Crystal, Space group, System, Method, Remark, Result
a free-standing (111) film of 6 cation layers cut from monoclinic (P21/c) ZrO2, -, "bare, doped with 2 Gd for Zr and 1 O vacancy per 49 Å² cell, dopants in the outermost cation layer", r²SCAN+rVV10, this method missed its lab check, seg. energy w.r.t. mid-slab (favorable if negative) -0.971 eV per Gd
Ag segregated to the coincidence interface between Mo(110) and Ru(0001), -, "one solute atom per 1.05 nm², with Ru strained 3% and 0.9% to fit a 15:16 surface-cell match at 24.7° rotation", r²SCAN, "not checked against measurements; an idealized interface, with no sites tried inside the Ru", "surface segregation energy, substitutional solute in bulk Mo to the Mo fracture surface, negative if bound -1.91 eV"
monoclinic zirconium(IV) oxide, P2_1/c, "Ni substitutional on Zr, spin magnetic moments of 2 and 1 μB in charge states 0 and -1, respectively", HSE, the same atoms are lower as another defect, total mass-weighted distortion ΔQ (0/-1) 2.69 amu^½ Å; largest atomic displacement between the 0 and -1 charge states 0.19 Å
zinc-blende ZnS, -, "interstitial F, Δμi = 0 for all elements, relative to the elemental phases", rev-vdW-DF2 with HSE06 band edges, a lower state may be missing; not checked against measurements, defect formation energy E^f for a mid-gap Fermi level -1.77 eV; ground-state defect charge for EF − EV = Eg/2 -1 e
amorphous In-Zn mixed oxide with a molar In-to-Zn ratio of 1:1, -, "In atom (bonded to 5 O; 3.03 Å from the defect) at interstitial H (charge -1; as a hydroxyl; nearest metals Zn at 2.5 Å, Zn at 2.7 Å, In at 2.8 Å, In at 2.8 Å and In at 3.0 Å)", HSE06 on r²SCAN geometries, "such values missed their lab check, which had only other elements; a learned potential made the glass; it may ionize in a larger cell; metals trap two of the electrons, and in HSE06 such forms are almost never as stable as charge +1; the sign means little, as η is near 1", ¹¹⁵In NMR quadrupolar coupling parameter C_Q -173 MHz
gas-phase dissociative ionization e⁻ + SnCl3(OEt) → SnCl2(OEt)⁺ + Cl + 2 e⁻, -, -, CCSD(T)//ωB97X-D3(BJ), not checked against measurements, thermodynamic threshold energy at 0 K 11.79 eV
H-terminated Si(100)-(2×1) (one H per dimer atom), -, "one impact of a neutral 25 eV Kr atom, θ = 0°, impact point 0.1 Å from the uppermost Si atom, impact parameter 0.58 Å to an H at +1.4 Å and 0.10 Å to an Si at 0 Å relative to the top, Ts = 0 K, depth positive below the highest host atom, negative above", r²SCAN molecular dynamics, "one trajectory, not a mean", projectile dNN (t = 48.9 fs) 1.86 Å; projectile dNN (t = 66.6 fs) 2.61 Å; projectile dNN (t = 148 fs) 2.91 Å; projectile dNN (t = 268.8 fs) 2.49 Å; projectile dNN (t = 322.9 fs) 2.38 Å; projectile dNN (t = 395.4 fs) 3.43 Å
TS1 structure on the aqueous-phase pathway for Si–Ge scission of SiH2(GeH3)-GeH3 (a molecular model of SiGe) by the OH⁻ anion, -, "2 further explicit waters, etchant at 1 mol/L, associative path; at this point: Si-O forms", ωB97M-V/SMD//B3LYP-D4, -, Wiberg index of the scissile Si–Ge bond to the leaving group 0.99; IAO charge on the central Si atom 0.36 e; q_IAO(leaving Ge) 0.22 e; Wiberg index of the developing Si···O bond 0.14
polar orthorhombic (Pca21) HfO2 with Sc on 12.5% of the cation sites and compensating vacancies on 3.12% of the O sites, -, "(111) film at -2% biaxial strain, one quasi-random Hf28Sc4O62 cell, uniform polarization reversal with the polar and spacer layers swapping roles", HSE06 on r²SCAN+rVV10 geometries, not checked against measurements, switching barrier Eb 66.6 meV per formula unit
β-Si3N4(0001) surface terminated with 6.0 NH2 and 6.0 NH per nm², -, "band of the N-H stretch of NH bonded to Hf and Si (one mode per cell) at the reacting site after the step N-H* + N-Hf(NH2)3* → (N)2Hf(NH2)2* + NH3 (earlier: HfCl4 binds at N-H and loses Cl as HCl, then NH3 replaces the grafted group's Cl with NH2, releasing HCl (three times)), 1.5 nm² per periodic cell", rev-vdW-DF2, the product may have lower forms, avg. bond length (stretching bonds) 1.029 Å
reactant complex of the gas-phase protolysis Cu(dmap)2 + CH3OH → Cu(CH3O)(dmap) + Hdmap, -, "doublet; Hdmap: 1-dimethylamino-2-propanol, dmap: 1-dimethylamino-2-propoxide", ωB97X-D3(BJ), -, "ΔS(298 K, 1 bar) relative to separated reactants -153.6 J/(mol K); net charge of the first reactant fragment from Hirshfeld population analysis 0.10 e; α minus β electron population on the first reactant's atoms 1.00"
α-cristobalite SiO2(101) surface with 4.9 single silanol groups per nm², -, "band of the bend of OH bonded to Hf and Si (one mode per cell) at the reacting site after the step O-HfI3* + H2O → O-HfI2(OH)* + HI (earlier: HfI4 binds at O-H and loses I as HI), 1.6 nm² per periodic cell", rev-vdW-DF2, such values missed their lab check in r2SCAN+rVV10; the product may have lower forms, harmonic frequency ω 1177 cm-1